Calculated properties

When an As atom occupying a Te lattice site (AsTe) (site 2 of 3) in ZrHfSeTe₃ (space group Cm, monoclinic) (1 in 18) is calculated with r2SCAN+D3(BJ)-ATM (remark: doubtful: it includes the strain energy of another functional's geometry), the ΔE_sub is 0.83 eV.

We ran r2SCAN on Te substituting for P (next to 6 Ru and 3 Ti) in TiRuP (space group P31m) (1 in 9) and found that its ΔE_sub is 2.88 eV.

We ran r2SCAN+rVV10 on a Cl atom occupying a Br lattice site (ClBr) in HfCs₂BrI₅ (space group I4mm, tetragonal) (1 in 4) (remark: doubtful: it includes the strain energy of another functional's geometry) and found that its ΔE_sub is -0.36 eV.

When a Sb atom occupying an Ir lattice site (SbIr) (site 1 of 2) in Ir₂Si (space group Pnma, orthorhombic) (1 in 16) is calculated with PET-OMAD-S (machine-learned potential), the ΔE_sub is 2.06 eV.

We ran BEEF-vdW on an Al atom occupying a Ga lattice site (AlGa) (site 5 of 7) in Ga₇P₃As₃Sb (space group R3m, rhombohedral) (1 in 21) (remark: doubtful: it includes the strain energy of another functional's geometry) and found that its ΔE_sub is -0.38 eV.

We ran r2SCAN on Si substituting for P (site 2 of 5) in In5AlP5Sb (space group P3m1) (1 in 15) and found that its ΔE_sub is 1.68 eV.

We ran r2SCAN on Bi substituting for Se (site 1 of 5) in Mg2Cd3Se5 (space group Cm) (1 in 15) and found that its ΔE_sub is 3.13 eV.

We ran PBEsol on a Te atom occupying a Se lattice site (TeSe) in Cu₈AgSe₆ (space group R-3, rhombohedral) (1 in 12) (remark: doubtful: the cells may differ in a second way, such as a distortion that only some of them made, so their differences needn't come from the stated change) and found that its ΔE_sub is 0.17 eV.

When Zn substituting for Hg in Cu2HgGeS2Se2 (space group Fmm2) (1 in 4) is calculated with PBEsol, the ΔE_sub is -0.92 eV.

We ran rVV10 on a Na atom occupying a Se lattice site (NaSe) in beta-GaSe (1 in 16) (remark: doubtful) and found that its ΔE_sub is 1.61 eV.

When a Zr atom occupying a Sn lattice site (ZrSn) in SnGe₃O₈ (space group P2/m, monoclinic) (1 in 4) is calculated with AM05 (remark: doubtful: it includes the strain energy of another functional's geometry), the ΔE_sub is -4.59 eV.

When a Hg atom occupying a Cu lattice site (HgCu) (site 1 of 2) in Cu₃PSe₄ (space group Pmn2₁, orthorhombic) (1 in 12) is calculated with r2SCAN+D3(BJ) (remark: doubtful: it includes the strain energy of another functional's geometry), the ΔE_sub is 1.06 eV.

When Cd substituting for Au in BaAuCu (space group P-6m2) (1 in 8) is calculated with PET-OMat-S (machine-learned potential), the ΔE_sub is 0.87 eV.

When a N atom occupying a C lattice site (NC) (site 1 of 4) in Si₇C₄Ge₃ (space group P1, triclinic) (1 in 8) is calculated with r2SCAN (remark: doubtful: it includes the strain energy of another functional's geometry), the ΔE_sub is -0.24 eV.

We ran PBEsol on a Hg atom occupying an Ag lattice site (HgAg) in AgPd₅P (space group P4/mmm, tetragonal) (1 in 4) and found that its ΔE_sub is -0.67 eV.

We ran r2SCAN+rVV10 on a Cu atom occupying a Zn lattice site (CuZn) in Zn₂Ti₃O (space group P4₁32, cubic) (1 in 8) and found that its ΔE_sub is 0.35 eV.

When a Si atom occupying a Ge lattice site (SiGe) (site 1 of 2) in HgAg₄Ge₂S₇ (space group Cc, monoclinic) (1 in 4) is calculated with PBEsol, the ΔE_sub is -0.93 eV.

We ran HSE06 on a Lu atom occupying an Y lattice site (LuY) in Rh₄Y₂MgP₃ (space group C222, orthorhombic) (1 in 6) and found that its ΔE_sub is 0.25 eV.

When a Ge atom occupying a Mg lattice site (Ge_Mg) in VMgO₃ (space group Cmcm, orthorhombic) (1 in 8) is calculated with r2SCAN+D3(BJ)-ATM (remark: doubtful: it includes the strain energy of another functional's geometry), the ΔE_sub is 4.87 eV.

When a Pt atom occupying a Mn lattice site (PtMn) in MnCa₂SbO₆ (space group P2₁/m, monoclinic) (1 in 4) is calculated with r2SCAN (remark: not the ground state), the ΔE_sub is 4.75 eV.

When a Gd atom occupying an Y lattice site (GdY) in Au₃Pt₂Y₃ (space group P31m, trigonal) (1 in 9) is calculated with rMS-RPBEl (remark: doubtful: it includes the strain energy of another functional's geometry), the ΔE_sub is 0.17 eV.

When a Co atom occupying a Ni lattice site (CoNi) in In₅Ni₂Zr (space group C2/m, monoclinic) (1 in 8) is calculated with PBEsol, the ΔE_sub is 0.55 eV.

When a Bi atom occupying a Se lattice site (BiSe) (site 3 of 4) in GaIn₃Se₄ (space group R3m, rhombohedral) (1 in 16) is calculated with PBEsol+D3 (remark: doubtful: it includes the strain energy of another functional's geometry), the ΔE_sub is 1.69 eV.

We ran PBEsol on a Sr atom occupying a Lu lattice site (SrLu) in CuLuO₂ (space group P6₃/mmc, hexagonal) (1 in 8) (remark: doubtful) and found that its ΔE_sub is 3.15 eV.